Simulation summary

- TaN (#189), Cl incorporated on the N sublattice, substituted fraction x = 1/18: r²SCAN-L electronic density of states near the Fermi level (within about 0.4 eV) 0.222 states/eV per atom
- AuNa3K2O4 (#12), neutral Na vacancy (site 1 of 2), 30-atom simulation cell, with respect to the elemental phases: SevenNet-0 (machine-learned potential) E_form 2.39 eV
- Mn3Al10 (P63/mmc), Re substituting for Mn, 1 in 6: r2SCAN meta-GGA a-axis lattice constant 7.532 Å, unit-cell edge length c 7.885 Å, mean dopant-site bond length (CN = 12) 2.655 Å, change in average atomic volume 1.727 %
- NbTiZr2N4 (#99), O incorporated on the N sublattice (next to 4 Nb, 1 Ti and 1 Zr), substituted fraction x = 1/16: r2SCAN meta-GGA electronic density of states near the Fermi level (within about 0.4 eV) 0.392 states/eV per atom
- TaHf2S3Se3 (#156), neutral S-on-Hf antisite defect (site 1 of 2), 36-atom supercell: r2SCAN meta-GGA electronic density of states near the Fermi level (within about 0.4 eV) 0.240 states/eV per atom
- ordered Mg0.5Hg0.5S (#8): r2SCAN meta-GGA reciprocal of the direction-averaged inverse hole effective mass 0.482 mₑ
- ordered Cd0.2Hg0.2Mg0.6Se (#8): r²SCAN50 median optical transition energy 8.726 eV
- Re2SSe3 (P-1), sheet, 2 layers: rVV10 cleaving energy 0.45 J m⁻²
- NbBiBa2O6 (#15), Ca incorporated on the Ba sublattice (site 2 of 2), substituted fraction x = 1/8: DFT (PBEsol) ΔE_sub 0.25 eV
- SrH2S2 (P-3m1), sheet, 2 layers: DFT-LDA VBM depth below vacuum 5.37 eV
- stannite Cu2CdGeSe4 (I-42m), I substituting for Se, 1 in 16: HSE06 hybrid DFT calculated energy of the lowest unoccupied state relative to the highest occupied state 0.000 eV
- HfNi2Si2 (P4/nmm), neutral Hf vacancy, 40-atom cell: HISS electronic density of states near the Fermi level (within about 0.4 eV) 0.352 states/eV per atom
- Co3U2Ge (#194): PBEsol+SOC (remark: doubtful) magnetic moment 0.01 μB per atom
- NiPd5(110) slab (#123), 3.8 Å thick: HISS electron work function 4.84 eV
- Mo2Sc2BC2 (#1): OFR2 (remark: doubtful: it includes the strain energy of another functional's geometry) formation enthalpy -0.45 eV per atom
- MnTi2Zr(110) slab (#123), 6.4 Å thick: r2SCAN meta-GGA electronic density of states near the Fermi level (within about 0.2 eV) 1.177 states/eV per atom
- Sn3AuSb(001) slab (#14), 12.0 Å thick: DFT (PBEsol) mean NN distance 2.798 Å, film thickness (nucleus to nucleus) 11.50 Å, shortest interatomic distance d_min 2.689 Å
- PtKF6(11-20) slab (#148), 11.2 Å thick: r2SCAN meta-GGA mean NN distance 2.015 Å, film thickness (nucleus to nucleus) 10.42 Å, shortest interatomic distance d_min 1.897 Å
- PbLa2I2 (#166), 2D form, 1 ML: r²SCAN+rVV10+SOC cleaving energy 0.20 J m⁻²
- InAuMg2 (#123), Cu incorporated on the Mg sublattice, substituted fraction x = 1/16: SevenNet-l3i5 (machine-learned potential) ΔE_sub 0.74 eV
- Al3AgSc3Ge2(10-10) slab (#189), 11.7 Å thick: vdW-DF3-opt2 electronic density of states near the Fermi level (within about 0.2 eV) 0.542 states/eV per atom
- Cs2PdHgCl6 (I4/mmm): DFT (PBEsol) formation enthalpy -1.25 eV per atom
- Nb7Pt (R-3m): r2SCAN meta-GGA a-axis lattice constant 9.323 Å, unit-cell edge length c 11.19 Å
- FeK2GeTe4 (#121), Ag incorporated on the Fe sublattice, substituted fraction x = 1/4: HSE06 hybrid DFT total spin magnetic moment of the cell 13 Bohr magnetons, largest atomic spin magnetic moment 3.873 Bohr magnetons